Calculated properties

According to r²SCAN+rVV10, C4N4PbPt (P2/c, no. 13) has a density of 4.82 g/cm³, an energy above competing phases of 306 meV/atom and a cohesive energy of 5.69 eV/atom.